Simulation summary

crystal & system & method & remark & result \\
\hline
bare NiAl(110) & Ta atom (in a molecule with no bond to the surface; bonded to 5 N) of intact adsorbed Ta(NMe2)5, coverage 1.08 per nm² & r2SCAN ΔSCF on r2SCAN+rVV10 geometries & not checked against measurements; a charge-transfer final state, so the main line may lie higher; less sure for a transition metal in a compound & core-level Ta 4f7/2 binding-energy shift (relative to Ta bonded to 5 N in gaseous Ta(NMe2)5, after adding the adsorbate-free surface's work function) -0.28 eV; final-state (screening) part of the Ta 4f7/2 shift (relative to Ta bonded to 5 N in gaseous Ta(NMe2)5, after adding the adsorbate-free surface's work function) -1.07 eV \\
pristine NiSi(010) in the Pnma setting with b as the smallest lattice parameter & Ta atom (bonded to 4 N) of intact adsorbed Ta(NtBu)(NEt2)3, areal coverage of 0.44 per square nanometer & PBEsol ΔSCF on r2SCAN+rVV10 geometries & not checked against measurements; the thin slab distorts; the surface is metastable, as it has a lower form; less sure for a transition metal in a compound & core-level Ta 4f7/2 binding-energy shift (relative to Ta bonded to 4 N in gaseous Ta(NtBu)(NEt2)3, after adding the adsorbate-free surface's work function) 0.32 eV \\
amorphous Ta2O5 with a surface OH density of 4.7 nm⁻² & Ta atom (in C6H18N3Ta; bonded to 3 N, and to 2 O of the surface) of the adsorbed product of the step O-H* + O-Ta(NMe2)4* → (O)2Ta(NMe2)3* + HNMe2 (earlier: Ta(NMe2)5 binds at O-H and loses NMe2 as HNMe2), areal coverage of 0.79 per square nanometer & PBEsol ΔSCF on r2SCAN+rVV10 geometries & its lab check passed, but had no case like this; one small patch, and a learned potential made the glass; the surface is metastable, as it has a lower form; the product may have lower forms; less sure for a transition metal in a compound & Ta 4f7/2 CLS relative to the substrate component -0.74 eV \\
bare Ru(0001) & Ta atom (bonded to 4 N, and to Ru of the surface) of intact adsorbed Ta(NtBu)(NEt2)3, coverage 0.63 per nm² & r2SCAN ΔSCF on r2SCAN+rVV10 geometries & not checked against measurements; less sure for a transition metal in a compound & core-level Ta 4f7/2 binding-energy shift (relative to Ta bonded to 4 N in gaseous Ta(NtBu)(NEt2)3, after adding the adsorbate-free surface's work function) -0.26 eV; initial-state part of the Ta 4f7/2 shift (relative to Ta bonded to 4 N in gaseous Ta(NtBu)(NEt2)3, after adding the adsorbate-free surface's work function) 2.18 eV; final-state (screening) part of the Ta 4f7/2 shift (relative to Ta bonded to 4 N in gaseous Ta(NtBu)(NEt2)3, after adding the adsorbate-free surface's work function) -2.44 eV \\